Si(100)-(2×1) with Br-saturated dimers (1 Br on each dimer Si), one impact of a neutral 50 eV Ar atom, incident along the surface normal, on a trajectory passing 0.93 Å from the Br atom 2.1 Å above the top and 0.70 Å from the Si atom at the top, substrate at 0 K, depth measured down from the topmost host atom, negative above it / r2SCAN molecular dynamics (remark: one trajectory, not a mean) / projectile depth position (t = 24.2 fs): -2.70 Å / projectile depth position (t = 30.1 fs): -2.35 Å / projectile depth position (t = 47.4 fs): -1.43 Å / projectile depth position (t = 105.5 fs): -0.59 Å / projectile depth position (t = 183.4 fs): -2.04 Å / projectile depth position (t = 255.1 fs): -3.85 Å